Compound; Symmetry; Case; Functional; Remark; Result; experiment
Al₃Cu₂Ag; P2/m, #10; -; EAM (force field); doubtful: it relaxed to a cell whose proportions differ from the given one's by over 8%; "isotropic shear modulus μ (Hill approximation) 38.33 GPa; Young's modulus (Voigt–Reuss–Hill average) 103.7 GPa; Poisson's ratio from the Hill-averaged bulk and shear moduli 0.352; v_L (polycrystal) 5.428 km/s; transverse sound velocity v_t of the polycrystalline aggregate 2.591 km/s; elastic Debye temperature θ_D 349.4 K"; -
indium monophosphide; -; (110) film, about 8 Å thick, with As for the outermost P; PBE+D3; -; electron affinity 3.76 eV; -
rock salt lutetium(III) nitride; -; (001) surface plane, 4.7 Å film; DFT (PBE); -; ionization potential (IP) 3.00 eV; -
aluminium nitride; -; (101̄0) surface plane, 5.4 Å film; HSE06@PBE; -; theoretical energy gap 3.77 eV; bulk AlN (P63mc): band gap 6.1 eV (direct)